[r²SCAN] MgNbMo₂ intermetallic (P2/m, monoclinic): mean density of states in a window of roughly ±0.2 eV centred on E_F = 0.677 states/eV per atom, mean carrier speed at the Fermi energy = 4.182 10⁵ m/s
[AM05] zirconium nitride ZrN (P6₃/mmc, hexagonal): mean density of states in a window of roughly ±0.2 eV centred on E_F = 0.372 states/eV per atom
[DFT-LDA] zinc telluride ZnTe (P6₃/mmc, hexagonal), in the unit cell of MnTe: mean density of states in a window of roughly ±0.2 eV centred on E_F = 0.317 states/eV per atom, mean carrier speed at the Fermi energy = 4.658 10⁵ m/s
[GGA-PBEsol] NbWTe4 (P-6m2), -3% biaxial strain in the (0001) plane: mean density of states in a window of roughly ±0.2 eV centred on E_F = 0.731 states/eV per atom
[GGA-PBE] yttrium scandium nitride YSc₂N₃ (P-3m1, trigonal): mean density of states in a window of roughly ±0.2 eV centred on E_F = 0.021 states/eV per atom
[GGA-PBEsol] CsCl-type AuZn: mean density of states in a window of roughly ±0.2 eV centred on E_F = 0.238 states/eV per atom, mean carrier speed at the Fermi energy = 14.54 10⁵ m/s, ħω_p (directional average) = 9.475 eV, (ρλ)_avg over directions = 8.184 10⁻¹⁶ Ω m²
[GGA-PBE] Sc₅N₃P₂ (R-3m, rhombohedral): mean density of states in a window of roughly ±0.2 eV centred on E_F = 0.247 states/eV per atom
[GGA-PBEsol] FeMn₂CSn (P4/mmm, tetragonal): mean density of states in a window of roughly ±0.2 eV centred on E_F = 0.961 states/eV per atom, degree of spin polarisation around E_F = -16.43 %, maximum site-projected spin moment = 1.240 Bohr magnetons